According to HSE06 hybrid DFT, a defect pair of substitutional Al on the Ge site and substitutional F on the O site in alpha-quartz GeO2 (charge -1, spin 1/2, about C1 symmetry, nucleus: Ge with 3 O at 1.79 Å, with the most spin) (remark: this charge is never the stable one) has a ⁷³Ge quadrupolar coupling constant of 15.5 MHz, an EFG asymmetry (Vxx − Vyy)/Vzz of 0.62, an atomic spin population (Voronoi partitioning) of 0.480 electrons, an atomic s spin population ρs (PAW sphere) of 0.238 electrons, an integrated p spin density inside the atomic PAW sphere of 0.141 electrons and a Nd↑ − Nd↓ in the atom's PAW sphere of 0.004 electrons.